Within vdW-DF-cx, the (100) face of TiPt₄ (Imma) (7.9 Å thick) is found to have a WF of 4.78 eV.

Within r²SCAN, the (101) face of CuAl2-type Cr₂B (8.1 Å thick) is found to have a WF of 4.28 eV. Experiment gives Cr2B (phase not stated) a work function of 2.46 eV (thermionic emission).

The (010) face of HfNb₂MoC₄ (C2/m) (6.3 Å thick) was studied in GGA-PBEsol, where its WF equals 3.99 eV.

Within GGA-PBEsol, the (100) surface of SrMnGe (P4/nmm) (6.0 Å film) is found to have a WF of 2.89 eV.

A free-standing 2D crystal of ScHCl (R3̄m) (2L) was studied in HSE06+D3(BJ) (remark: doubtful), where its WF equals 3.42 eV.

Within HSE, the (112̄0) face of NiAs-type PdTe (12.5 Å thick) is found to have a WF of 4.82 eV.

Within LDA, P at the Se position (PSe) in a sheet of TeSe₂ (site fraction 1/24) is found to have a WF of 5.18 eV.

A sheet of TaMn2S6 (C2/m) (1 layer) was studied in HSE (remark: doubtful), where its WF equals 5.38 eV.

The (112̄0) face of Ti₂GaN (R3m) (5.9 Å thick) was studied in HSE, where its WF equals 3.26 eV.

The (112̄0) face of Ti₂GeN (R3̄m) (6.0 Å thick) was studied in HSE, where its WF equals 3.67 eV.

Within r²SCAN+SOC, the (0001) face of Ni3Sn-type La₃Al (8.1 Å thick) is found to have a WF of 3.22 eV.

The (110) face of Pt₄Cu (I4/m) (12.9 Å thick) was studied in GGA-PBEsol, where its WF equals 5.43 eV.